We ran r2SCAN on ReNi$_4$ [I4/m, tetragonal] and found that its mean atomic volume is 11.2 Å3/atom. When ZnAl$_2$SnO$_6$ [R3, rhombohedral] (R3-ordered, unlike-pair fraction 46%) is calculated with r2SCAN, the mean atomic volume is 9.9 Å3/atom. When Lu3O [P63/mcm] is calculated with HSE06, the mean atomic volume is 22.1 Å3/atom. When ordered Ga$_{0.5}$Al$_{0.5}$N [Cm, monoclinic] is calculated with r2SCAN, the mean atomic volume is 10.9 Å3/atom. When GeBi$_2$Sb$_2$Se$_7$ [P3m1, trigonal] is calculated with rev-vdW-DF2, the mean atomic volume is 27.0 Å3/atom. We ran PBEsol on K3AlF6 [Fm-3m] (-2% biaxial strain in the (001) plane) and found that its mean atomic volume is 15.2 Å3/atom. We ran SCAN on ZrSi$_4$C$_5$ [P3m1, trigonal] and found that its mean atomic volume is 11.4 Å3/atom. We ran HSE06+D3 on CH$_6$F$_6$N$_3$Sb [R-3m, rhombohedral] and found that its mean atomic volume is 10.3 Å3/atom.